Calculated properties

MoPt5 (P-62m) by HSE06 → theoretical band gap 0.00 eV
HLiTe (Pmc21), ε_biax = +0.75% in the (100) plane by rev-vdW-DF2 (remark: doubtful) → electron effective mass 0.45 electron masses
Co3Cu3Sn2 (Pmmm) by PBEsol → longitudinal speed of sound in a polycrystal 5.008 km/s, transverse speed of sound in a polycrystal 2.430 km/s, elastic Debye temperature 347.0 K
T′-lanthanum cuprate by PBEsol+DMFT → largest lasting moment of a d shell in the paramagnet 0.165 μB, largest instantaneous moment of a d shell 0.741 μB, mass enhancement of the quasiparticles 1.532